Simulation summary

We ran BEEF-vdW on tetragonal Cu₂InAuSn₂ intermetallic (space group P4̄m2) and found that its volume is 22 Å³/atom.